Zr₂AgCuSi₄ (P4̄m2, No. 115), +1% uniaxial strain along [110] by rSCAN => density of states within about 0.2 eV of the Fermi energy 0.384 states/eV per atom